DFT results

## ZrSe2 (space group P-3m1)
DFT-LDA results
V/N: 23 Å3/atom

## TaCuAl (space group Amm2)
DFT (PBEsol) results
V/N: 14 Å3/atom